Calculated properties

Ir2AlGe2 [P-3m1] by DFT-PBEsol => formation energy from the elements -0.41 eV/atom
Sr2CdUO6 [P21/c] by DFT (r2SCAN) => formation energy from the elements -2.97 eV/atom